Calculated properties

With HSE06, we obtain for Sb on N's site in β-Si3N4 (P63/m) (on the N site with 3 Si neighbours at a mean 1.74 Å, net spin 0 μB at charge -2 and 1 μB at charge -3) (remark: it has rearranged away from the named sites; one charge is never the lowest (negative U)) a configuration-coordinate difference ΔQ between the q = -2 and q = -3 equilibrium geometries of 4.51 amu^½ Å and a ΔR_max between charge states -2 and -3 of 0.34 Å.
Calculations on a H–O defect pair (H_i–O_i) in low quartz (SiO2) (μ_tot(q = +1) = 0 μB, μ_tot(q = 0) = 1 μB, q = 0 in a metastable atomic configuration) with HSE06 yield a configuration-coordinate difference ΔQ between the q = +1 and q = 0 equilibrium geometries of 4.64 amu^½ Å and a ΔR_max between charge states +1 and 0 of 0.62 Å.
With HSE06, we obtain for an Au–C defect pair (Au_Si–C_Si) in diamond cubic Si (Fd-3m) (total magnetization (μB): 0 for q = +1, 1 for q = 0) a configuration-coordinate difference ΔQ between the q = +1 and q = 0 equilibrium geometries of 1.46 amu^½ Å and a ΔR_max between charge states +1 and 0 of 0.09 Å.
With HSE06, we obtain for C on O's site in monoclinic HfO2 (P21/c) (on the O site with 4 Hf neighbours at a mean 2.20 Å, net spin 1 μB at charge +1 and 0 μB at charge 0, in a metastable form at charge +1) (remark: one charge is never the lowest (negative U)) a configuration-coordinate difference ΔQ between the q = +1 and q = 0 equilibrium geometries of 2.94 amu^½ Å and a ΔR_max between charge states +1 and 0 of 0.18 Å.
With HISS, we obtain for an interstitial Ag atom in 4H-SiC (P63mc) (total magnetization (μB): 0 for q = +1, 1 for q = 0) (remark: one charge is never the lowest (negative U)) a configuration-coordinate difference ΔQ between the q = +1 and q = 0 equilibrium geometries of 8.38 amu^½ Å and a ΔR_max between charge states +1 and 0 of 0.77 Å.